First-principles data

| compound | symmetry | method | result |
|---|---|---|---|
| LaRu₂B₂ | I4/mmm | r2SCAN | plasma frequency 3.62 eV; rms Fermi velocity 4.42 ×10⁵ m/s; resistivity times mean free path 17.2 ×10⁻¹⁶ Ω m²; lowest plasma frequency 2.29 eV; highest plasma frequency 4.13 eV; resistivity times mean free path along best axis 13.3 ×10⁻¹⁶ Ω m² |
| ZrTaGaC | P6̄m2 | r2SCAN | shear modulus 106 GPa; Young's modulus 264 GPa; Poisson ratio 0.25; density 9.55 g/cm³; hydrostatic bulk modulus 173 GPa; universal anisotropy index 0.13 |
| Fe₂AlO₄ | I4̄m2 | r2SCAN+U | electron density of states mass 6.0 m_e; effective density of conduction states at 300 K 3.7e+20 per cm³; distance to the next conduction band of its spin 0.12 eV; hole mass 2.5 m_e; hole density of states mass 6.8 m_e; effective density of valence states at 300 K 4.5e+20 per cm³ |
| BaRh₂Ga₅ | Immm | r2SCAN | shear modulus 33.6 GPa; Young's modulus 80.8 GPa; Poisson ratio 0.20; density 7.26 g/cm³; hydrostatic bulk modulus 41.6 GPa; universal anisotropy index 0.52 |
| Mn₃SbO₈ | P6₃mc | r2SCAN+U | plasma frequency 1.27 eV; rms Fermi velocity 1.77 ×10⁵ m/s; resistivity times mean free path 56.0 ×10⁻¹⁶ Ω m²; lowest plasma frequency 1.19 eV; highest plasma frequency 1.31 eV; resistivity times mean free path along best axis 52.2 ×10⁻¹⁶ Ω m² |
| SrPtAl₁₁ | C2/m | r2SCAN | mean Bader charge (Sr) 1.27 e; mean Bader charge (Pt) -3.90 e; mean Bader charge (Al) 0.24 e |
| Ba3CrTa2O9 | C2/m | r2SCAN+U | volume 14 Å³/atom |
| Pb2(BO3)Br | P321 | r2SCAN | mean electron mass 0.88 m_e |
| Sc₈PtGa₂ | C2/m | r2SCAN | mean Bader basin volume (Sc) 15.9 Å³; mean Bader basin volume (Pt) 40.1 Å³; mean Bader basin volume (Ga) 35.0 Å³ |
| Ce₄UO₈S₂ | R3̄m | r2SCAN+rVV10 | volume 16 Å³/atom |
| Pb₃VCl₈ | C222 | r2SCAN with spin–orbit coupling | magnetic anisotropy constant 0.020 MJ/m³; magnetic anisotropy energy 0.046 meV per magnetic atom; spin magnetisation 0.09 T |
| Sc₃Zr₃FeTe₂ | P6̄2m | r2SCAN | mean Bader charge (Sc) 1.31 e; mean Bader charge (Zr) 0.65 e; mean Bader charge (Fe) -2.39 e; mean Bader charge (Te) -1.75 e |